## SnAuNi (I4/mmm)
LDA results
remark: doubtful: it includes the strain energy of another functional's geometry
formation enthalpy: -0.1 eV atom⁻¹

## Hg<sub>2</sub>PbSeTe<sub>2</sub> (P3m1)
LDA results
remark: doubtful: it includes the strain energy of another functional's geometry
formation enthalpy: -0.1 eV atom⁻¹

## Cu2Au2Sn (P3m1)
PET-MAD-S 1.6 (machine-learned potential) results
formation enthalpy: 0.0 eV atom⁻¹

## Bi<sub>2</sub>ScKO<sub>6</sub> (R3)
r2SCAN results
formation enthalpy: -1.9 eV atom⁻¹

## Pu<sub>3</sub>Ge (P4mm)
rMS-RPBEl results
remark: doubtful: it includes the strain energy of another functional's geometry
formation enthalpy: -0.6 eV atom⁻¹

## HgZn3S4 (Amm2), Imm2 order
HSE06 results
formation enthalpy: -0.7 eV atom⁻¹

## IrCoTa<sub>2</sub>Si<sub>2</sub> (P-4m2)
r2SCAN results
formation enthalpy: -0.7 eV atom⁻¹

## Sr2GaSiN (P21/m)
r2SCAN results
formation enthalpy: -0.7 eV atom⁻¹

## NaIBr6 (P-1)
WC results
remark: doubtful: it includes the strain energy of another functional's geometry
formation enthalpy: -0.6 eV atom⁻¹

## LuLa<sub>3</sub>Mg<sub>2</sub>O<sub>8</sub> (Amm2)
r2SCAN results
formation enthalpy: -3.5 eV atom⁻¹

## TiSc<sub>2</sub>O (P6<sub>3</sub>/mmc)
r2SCAN results
formation enthalpy: -1.6 eV atom⁻¹

## La6Sb3PSe2 (C2/m)
PBEsol results
formation enthalpy: -1.6 eV atom⁻¹